First-principles data

ordered Sr<sub>1.5</sub>Ca<sub>0.5</sub>CuSb (space group P-4m2, No. 115) was studied in HSE06 hybrid DFT, where its formation energy per atom equals -0.6 eV per atom.